DFT results

MgAg6Au5 (space group C2/m, #12) / r²SCAN / formation energy: -0.14 eV/atom
W3B2 (space group Immm, #71) / r²SCAN (remark: elastically unstable) / elastic constant (C44): -32.4 GPa / elastic constant (C55): 219 GPa / elastic constant (C66): 274 GPa
Sn3PoS8 (space group R-3m, #166) / r²SCAN / r2SCAN gap without the coupling: 1.00 eV
Ba2YFe3O8 (space group P4/mmm, #123) / r2SCAN+U / nearest neighbours (Fe–O): 1.84 Å / nearest neighbours (Y–O): 2.40 Å / nearest neighbours (Ba–O): 2.75 Å